Simulation summary

At the DFT-r2SCAN level, NbSTe (R3m) shows a crystal density of 5.777 g/cm3, an average nearest-neighbour interatomic distance of 2.589 Å, a cell length a of 3.535 Å, a c-axis length of 20.12 Å and a ⟨d⟩ from the Nb site to its 3 NNs of 2.476 Å.
At the SevenNet-l3i5 (machine-learned potential) level, MoSi2C3 (P3m1) shows an average volume per atom of 11 Å³ per atom.
At the DFT-PBEsol level, Hf2ZrVO8 (Cmmm) shows an average volume per atom of 12 Å³ per atom.
At the r2SCAN+D3(BJ) level, W2Se3S (Cm) (+1.6% biaxial strain in the (001) plane) shows a cell length a of 11.50 Å, a lattice constant b of 6.637 Å, a c-axis length of 7.470 Å, a crystal density of 8.612 g/cm3, an average nearest-neighbour interatomic distance of 2.476 Å and a shortest W nearest-neighbour distance of 2.414 Å.